Sc2AlN3(001) surface in Immm, film 9.2 angstroms in thickness
functional: GGA-PBE
E_vac − E_CBM: 2.38 eV